First-principles data

DFT-PBEsol predicts that tetragonal LiFeP(1 0 0) surface in P4/nmm, #129 (5.5 Å thin film) (remark: doubtful) has an average nearest-neighbor distance of 2.290 Å, a separation of the film's two opposite outermost atomic planes of 3.704 Å and a shortest interatomic distance of 2.128 Å.
DFT-PBE gives zinc-blende aluminium nitride(1 1 0) surface (15.6 Å thin film) an average nearest-neighbor distance of 1.876 Å, a separation of the film's two opposite outermost atomic planes of 13.99 Å and a shortest interatomic distance of 1.794 Å.
DFT (r2SCAN) predicts that the (001) surface of InAs in Pa-3 (7.4 Å film) (remark: doubtful: the cells may differ in a second way, such as a distortion that only some of them made, so their differences needn't come from the stated change) has an average nearest-neighbor distance of 2.618 Å, a separation of the film's two opposite outermost atomic planes of 6.783 Å and a shortest interatomic distance of 2.605 Å.
DFT-PBE gives R-diniobium pentoxide(1 0 0) surface (13.0 Å thin film) an average nearest-neighbor distance of 1.866 Å, a separation of the film's two opposite outermost atomic planes of 11.08 Å and a shortest interatomic distance of 1.783 Å.
DFT-PBEsol gives β-moly disilicide(0001) surface in P6222, #180 (13.1 Å thin film) an average nearest-neighbor distance of 2.500 Å, a separation of the film's two opposite outermost atomic planes of 11.01 Å and a shortest interatomic distance of 2.439 Å.
DFT-PBE gives the (110) surface of AgTaS3 in Cmcm (9.9 Å film) an average nearest-neighbor distance of 2.429 Å, a separation of the film's two opposite outermost atomic planes of 9.378 Å and a shortest interatomic distance of 2.345 Å.
DFT-PBEsol predicts that hexagonal YAuGe(11-20) surface in P63mc, #186 (6.6 Å thin film) has an average nearest-neighbor distance of 2.753 Å, a separation of the film's two opposite outermost atomic planes of 4.877 Å and a shortest interatomic distance of 2.633 Å.
DFT-PBEsol predicts that rhombohedral CdHg4S5(11-20) surface in R3m, #160 (4.1 Å thin film) has an average nearest-neighbor distance of 2.450 Å, a separation of the film's two opposite outermost atomic planes of 2.465 Å and a shortest interatomic distance of 2.446 Å.
DFT-PBE predicts that a nanosheet of AlGaSeS has an average nearest-neighbor distance of 2.393 Å, a thickness between the outermost atoms of 4.747 Å, a unit-cell parameter a of 6.419 Å, a mean interatomic distance between aluminum and its 4 nearest neighbouring atoms of 2.399 Å and a mean interatomic distance between gallium and its 4 nearest neighbouring atoms of 2.486 Å.
r2SCAN+D3(BJ) predicts that a sheet of WMoSe4 in Pmmn (2 layers) has an average nearest-neighbor distance of 2.527 Å, a thickness between the outermost atoms of 9.867 Å and an average layer-to-layer distance of 6.541 Å.
DFT-PBE predicts that the (001) surface of bcc Fe in Im-3m (18.4 Å film) has an average nearest-neighbor distance of 2.447 Å, a separation of the film's two opposite outermost atomic planes of 17.04 Å and a shortest interatomic distance of 2.437 Å.
PBE+D3(BJ) predicts that a nanosheet of monoclinic NbWS4 in C2/m, #12 (layer number N = 1) has an average nearest-neighbor distance of 2.422 Å, a thickness between the outermost atoms of 3.150 Å, a unit-cell parameter a of 3.244 Å and a lattice parameter b of 5.631 Å.
DFT-PBEsol predicts that rhombohedral MgSnAs2(11-20) surface in R3m, #160 (4.3 Å thin film) has an average nearest-neighbor distance of 2.532 Å, a separation of the film's two opposite outermost atomic planes of 3.009 Å and a shortest interatomic distance of 2.506 Å.
DFT (r2SCAN) predicts that trigonal Ge2SiC(11-20) surface in P3m1, #156 (5.3 Å thin film) has an average nearest-neighbor distance of 2.052 Å, a separation of the film's two opposite outermost atomic planes of 4.506 Å and a shortest interatomic distance of 1.875 Å.
DFT-PBEsol predicts that orthorhombic Hf3ZrCN(0 1 0) surface in Amm2, #38 (11.3 Å thin film) has an average nearest-neighbor distance of 2.215 Å, a separation of the film's two opposite outermost atomic planes of 10.36 Å and a shortest interatomic distance of 2.173 Å.
r2SCAN+D3(BJ) gives a nanosheet of delta-gallium monoselenide in P63mc, #186 (2 layers thick) an average nearest-neighbor distance of 2.443 Å, a thickness between the outermost atoms of 12.77 Å and an average layer-to-layer distance of 8.023 Å.
DFT-PBE gives beta-elemental tin(0 0 1) surface (6.5 Å thin film) an average nearest-neighbor distance of 2.962 Å, a separation of the film's two opposite outermost atomic planes of 3.850 Å and a shortest interatomic distance of 2.962 Å.
r2SCAN+D3(BJ) gives a nanosheet of monoclinic ZrTaS2Se2 in Pm, #6 (2 layers thick) an average nearest-neighbor distance of 2.530 Å, a thickness between the outermost atoms of 9.198 Å and an average layer-to-layer distance of 6.074 Å.
DFT-PBE predicts that rhombohedral Sc2CSe(11-20) surface in R3m, #160 (7.6 Å thin film) has an average nearest-neighbor distance of 2.206 Å, a separation of the film's two opposite outermost atomic planes of 6.605 Å and a shortest interatomic distance of 1.987 Å.
DFT (LDA) predicts that cubic tripotassium antimonide(1 1 0) surface (8.7 Å thin film) has an average nearest-neighbor distance of 3.383 Å, a separation of the film's two opposite outermost atomic planes of 6.573 Å and a shortest interatomic distance of 3.262 Å.
DFT-PBE gives monoclinic Ti5C2N3(1 0 0) surface in C2/m, #12 (8.7 Å thin film) an average nearest-neighbor distance of 2.012 Å, a separation of the film's two opposite outermost atomic planes of 7.600 Å and a shortest interatomic distance of 1.925 Å.
DFT-PBE predicts that zinc-blende indium monobismuthide(1 1 0) surface (14.5 Å thin film) has an average nearest-neighbor distance of 2.954 Å, a separation of the film's two opposite outermost atomic planes of 12.75 Å and a shortest interatomic distance of 2.942 Å.
DFT-PBE predicts that rhombohedral In2GaAl2P5(11-20) surface in R3m, #160 (8.0 Å thin film) has an average nearest-neighbor distance of 2.395 Å, a separation of the film's two opposite outermost atomic planes of 6.846 Å and a shortest interatomic distance of 2.328 Å.
DFT-PBE gives cubic NbRu2Al(1 1 0) surface in Fm-3m, #225 (6.6 Å thin film) an average nearest-neighbor distance of 2.609 Å, a separation of the film's two opposite outermost atomic planes of 4.597 Å and a shortest interatomic distance of 2.568 Å.